Simulation summary

At the DD-r2SCANH level, the point defect Cu_Ge (site 2 of 3) in wollastonite-type CaGeO₃ (1 in 6) (remark: doubtful) shows a calculated largest energy gap near the Fermi level of 4.065 eV.
At the PBEsol level, Fe6NiPtN2 in Fm-3m (remark: doubtful: two programs disagree under PBEsol) shows a VRH Poisson's ratio of 0.301 and a longitudinal sound velocity v_l (polycrystalline) of 6.151 km/s.
At the r2SCAN level, Cu₅In in Cmmm, No. 65 shows an a-axis length of 3.833 Å, a b lattice parameter of 10.63 Å and a lattice constant c of 3.834 Å.
According to r2SCAN, the (110) surface of TiIrCuAl in F-43m (8.5 Å film) has a workfunction of 4.38 eV.